| crystal | symmetry | system | theory | remark | ΔHf [eV atom⁻¹] | measured |
|---|---|---|---|---|---|---|
| orthorhombic N3Sc2Ti | Immm, orthorhombic | - | PBE | - | -1.85 | - |
| monoclinic HfN4Sr2Zr | C2/m, monoclinic | - | LDA | doubtful: it includes the strain energy of another functional's geometry | -1.99 | - |
| orthorhombic La2Na2OSb2 | Imm2, orthorhombic | - | PBE | - | -1.41 | - |
| hexagonal LiSe | P6_3/mmc, hexagonal | - | LDA | - | -0.90 | - |
| CdHg5Se3S3 | Pm | - | r²SCAN | doubtful: it includes the strain energy of another functional's geometry | -0.32 | - |
| AgCdAsS3 | Cc | - | r²SCAN | - | -0.38 | - |
| rhombohedral CdO3Ti | - | - | PBEsol | - | -2.37 | formation enthalpy -1186.6 kJ/mol (hexagonal, 298 K) |
| monoclinic Al2AsGa2NP2 | Pm, monoclinic | - | PET-MAD-S 1.6 (machine-learned potential) | - | -0.46 | - |
| tetragonal BaHfO6SnSr | I-4, tetragonal | - | PBE | - | -2.85 | - |
| monoclinic PtS8SnZr2 | C2/m, monoclinic | - | MACE-MPA-0 (machine-learned potential) | doubtful: it includes the strain energy of another functional's geometry | -0.85 | - |
| tetragonal AuPb4Rh | I422, tetragonal | - | PET-OMAD-S (machine-learned potential) | - | -0.05 | - |
| ordered Hf0.5Zr0.5S3 | - | free-standing 2D crystal | PBE | doubtful: it includes the strain energy of another functional's geometry | -1.22 | - |
| Sb6Se2Te7 | C2/m | - | PET-OMat-S+D3(BJ) (machine-learned potential) | - | -0.15 | - |
| rhombohedral BiO3Ru | R3c, rhombohedral | - | PBEsol | - | -1.15 | - |
| orthorhombic GeNiTi | Pnma, orthorhombic | - | PW91 | doubtful: it includes the strain energy of another functional's geometry | -0.66 | - |
| Bi2Sb4Te9 | Cm | - | MACE-MPA-0+D3(BJ) (machine-learned potential) | - | -0.18 | - |
| In2Al3As5 | I-4m2 | - | PBEsol | - | -0.33 | - |
| InGaScAlO6 | Cm | - | MACE-MPA-0 (machine-learned potential) | - | -2.64 | - |
| triclinic GeN4O2Si2Ti | P1, triclinic | - | SevenNet-0 (machine-learned potential) | - | -1.43 | - |
| hexagonal MoTe4Ti | P-6m2, hexagonal | - | r2SCAN+rVV10 | doubtful: it includes the strain energy of another functional's geometry | -0.49 | - |
| cubic CoCu3 | Pm-3m, cubic | - | AM05 | doubtful: it includes the strain energy of another functional's geometry | 0.23 | - |
| monoclinic Ge2N4Sn | P2_1/m, monoclinic | - | RPBE | doubtful: it includes the strain energy of another functional's geometry | 0.31 | - |
| rhombohedral Cd2GeO6Sn | R3, rhombohedral | - | PBE | doubtful: it includes the strain energy of another functional's geometry | -1.32 | - |
| rhombohedral Ca2Ga3Ge3H3Sr | R3, rhombohedral | - | SevenNet-0+D3(BJ) (machine-learned potential) | - | -0.52 | - |